Simulation summary

harmonic transition-state theory on optB88-vdW//rev-vdW-DF2 gives Si₂H₆* → 2 SiH₃* on Si-terminated tetragonal MoSi₂(112) with 6.5 Br/nm² preadsorbed (1.24 nm² cell) (remark: the same calculation in rev-vdW-DF2 missed its lab check on clean surfaces' barriers; the surface itself rearranges; the layer rearranges into a higher form than its reference, and a lower one may exist; the layer has a lower arrangement that the search missed; DFT didn't follow the whole path) a log10 k_b (s⁻¹ per site, unit coverages) at 300 °C of -3.1.

harmonic transition-state theory on optB88-vdW//rev-vdW-DF2 predicts that the reaction Ni(EtCp)* + H* → Ni* + EtCpH* on Al-terminated Ni2Al3(10-11) (EtCpH: 1-ethylcyclopentadiene) (remark: the same calculation in rev-vdW-DF2 missed its lab check on barriers; the surface itself rearranges; the saddle is only one stage's, and another may be higher; a lower minimum than the products' lies just after the saddle; DFT didn't follow the whole path) has a log10 k_b (s⁻¹ per site, unit coverages) at 300 °C of -2.8.